With rev-vdW-DF2, we obtain for MoOI₂ on the Mo/Si-terminated (110) surface of tetragonal MoSi₂ an adsorption zero-point energy difference, adsorbed minus free state of 0.04 eV, an adsorbate net charge from Bader charge analysis of -1.70 e, a ΔWF on adsorption, 1.25 nm² per adsorbate of 0.31 eV and a harmonic ν_max of the adsorbate of 519 cm⁻¹.